[DFT (r2SCAN)] NaReF6 (sodium rhenium fluoride) (Fm-3m), substitutional W on the Re site (W_{Re}), on 1 of 4 sublattice sites (remark: doubtful: the run may have ended in a false, metastable or unconverged electronic or spin state): density of states within about 0.4 eV of the Fermi level = 0.498 states/eV per atom, spin polarisation near the Fermi level = 90.63 %, largest spin moment on one atom = 1.246 μB
[r²SCAN+SOC] intermetallic Zr5In (P-62m), substitutional Cd on the In site (Cd_{In}), on 1 of 6 sublattice sites: density of states within about 0.4 eV of the Fermi level = 0.905 states/eV per atom
[DFT (r2SCAN)] V5Mn6Ge (Cmmm) (remark: doubtful): density of states within about 0.4 eV of the Fermi level = 0.465 states/eV per atom, spin polarisation near the Fermi level = 25.49 %, largest spin moment on one atom = 2.979 μB
[optB88-vdW+SOC] intermetallic Zr2ScIr6Co3 (C2/m): density of states within about 0.4 eV of the Fermi level = 1.188 states/eV per atom, largest spin moment on one atom = 0.471 μB, largest orbital moment on one atom, in size = 0.058 μB
[mBEEF] intermetallic Y3Al2 (P4/mbm), neutral H interstitial defect (H_{i}), 30 atoms/cell: density of states within about 0.4 eV of the Fermi level = 0.909 states/eV per atom
[DFT (PBEsol)] TaPd (P4/nmm), W substituting for Pd, 25% W: density of states within about 0.4 eV of the Fermi level = 0.760 states/eV per atom
[DFT (PBEsol)] Ti5Ge3 (P63/mcm), Au substituting for Ge, 1 in 12: density of states within about 0.4 eV of the Fermi level = 0.780 states/eV per atom
[HSEsol] Sn2S3Te (P1), neutral O interstitial, 24-atom cell: density of states within about 0.4 eV of the Fermi level = 0.102 states/eV per atom
[optB88-vdW] Sn4SiGe5 (Cm): density of states within about 0.4 eV of the Fermi level = 0.103 states/eV per atom
[HSE03] intermetallic MgScGa6 (P4/mmm), substitutional Cd on the Ga site (Cd_{Ga}) (site 1 of 2), on 1 of 24 sublattice sites: density of states within about 0.4 eV of the Fermi level = 0.358 states/eV per atom
[optB86b-vdW] NbRhP (niobium rhodium phosphide) (Pnma): density of states within about 0.4 eV of the Fermi level = 0.627 states/eV per atom
[HISS] intermetallic Zr4PtAg (P4/mmm), substitutional Cu on the Pt site (Cu_{Pt}), on 1 of 4 sublattice sites: density of states within about 0.4 eV of the Fermi level = 0.487 states/eV per atom
[DFT (PBEsol)] Cr5B2Ge (I4/mcm): density of states within about 0.4 eV of the Fermi level = 1.048 states/eV per atom
[hybrid DFT (HSE06)] L12 SnNi3, substitutional Ag on the Sn site (Ag_{Sn}), on 1 of 8 sublattice sites: density of states within about 0.4 eV of the Fermi level = 0.645 states/eV per atom
[r²SCAN+rVV10] SrCr2As2 (strontium chromium arsenide) (I4/mmm), neutral H interstitial defect (H_{i}), 25 atoms/cell (remark: not the ground state): density of states within about 0.4 eV of the Fermi level = 0.540 states/eV per atom, spin polarisation near the Fermi level = -2.37 %, net spin moment of the cell = 29.68 μB, largest spin moment on one atom = 2.994 μB
[DFT (PBEsol)] intermetallic Co4NiAg3 (Pmm2), substitutional Fe on the Ni site (Fe_{Ni}), on 1 of 4 sublattice sites: density of states within about 0.4 eV of the Fermi level = 1.077 states/eV per atom, spin polarisation near the Fermi level = -69.96 %, net spin moment of the cell = 31.72 μB, largest spin moment on one atom = 2.712 μB